{"formula": "Hf4Zr4TlSi8Sb4Te4", "sg": "Cmmm, No. 65", "xc": "r2SCAN+rVV10", "ΔHf [eV per atom]": -0.70}